Computed values

Crystal & Symmetry & System & Functional & Energy of cleavage [J/m²] \\
\hline
Sb$_{2}$SeTe$_{2}$ & P$\bar{1}$ & 2D slab, 1 layer thick & rVV10 & 0.43 \\
Hf2S3Te & C2/m & sheet, 2 layers & HSE06+D3 & 0.26 \\
MnS$_{2}$ & P$\bar{3}$m1 & 2D slab, 1 layer thick & rVV10 & 0.43 \\
Pt$_{3}$Se$_{4}$Te$_{2}$ & Cm & 2D slab, 1 layer thick & r²SCAN+D3(BJ) & 0.48 \\
SbSe$_{2}$ & P$\bar{3}$m1 & 2D slab, 5L & r²SCAN+rVV10 & 0.33 \\
HgPtCl$_{6}$ & C2/m & 2D slab, 1 layer thick & PET-OMat-S+D3(BJ) (machine-learned potential) & 0.25 \\
MoReS$_{4}$ & Cm & 2D slab, 1 layer thick & rVV10 & 0.47 \\
BiIn$_{2}$SbTe$_{6}$ & Pm & 2D slab, 1 layer thick & r²SCAN+D4 & 0.25 \\
monoclinic 1T'-WTe$_{2}$ & - & 2D slab, 3L & r²SCAN+rVV10 & 0.36 \\
BaSe2O5 & C2/c & sheet, 2 layers & r²SCAN+D3(BJ) & 0.37 \\
Sn$_{3}$CuO$_{4}$ & Amm2 & 2D slab, 2L & r²SCAN+rVV10 & 0.42 \\
ordered InSe$_{0.75}$S$_{0.25}$ & Pm & 2D slab, 2L & r²SCAN+D3(BJ) & 0.26 \\